We ran rev-vdW-DF2 on rhombohedral As2SeTe2 [#166] and found that its heat of formation is -0.07 eV per atom.

We ran rev-vdW-DF2 on rhombohedral Ir4Sc3V [#166] (remark: doubtful: it includes the strain energy of another functional's geometry) and found that its heat of formation is -0.79 eV per atom.

When monoclinic C3MoNbTi2 [#8] is calculated with RPA@r2SCAN (remark: doubtful: it includes the strain energy of another functional's geometry), the heat of formation is -0.67 eV per atom.

When tetragonal CaGePd2Si [#129] is calculated with r2SCAN+rVV10, the heat of formation is -0.74 eV per atom.

We ran rSCAN on rhombohedral yttrium borate [#167] and found that its heat of formation is -3.41 eV per atom.

We ran r2SCAN+rVV10 on trigonal Mo2O8V [#164] and found that its heat of formation is -2.23 eV per atom.

We ran DFT (r2SCAN) on Li7Nb12S24 [P-1] and found that its heat of formation is -1.44 eV per atom.

When V3Pt [Pm-3m] is calculated with RPA@PBEsol (remark: doubtful: it includes the strain energy of another functional's geometry), the heat of formation is -0.28 eV per atom.

We ran DFT (LDA) on Cu7Al [I4/mmm] (remark: doubtful: it includes the strain energy of another functional's geometry) and found that its heat of formation is -0.09 eV per atom.

We ran DFT (PBEsol) on trigonal Ba2PbTe3 [#164] and found that its heat of formation is -1.27 eV per atom.

We ran DFT (LDA) on orthorhombic AlGa2InSb4 [#40] and found that its heat of formation is -0.12 eV per atom.

We ran DFT (PBEsol) on tetragonal Hg2S4SeZn3 [#119] and found that its heat of formation is -0.53 eV per atom.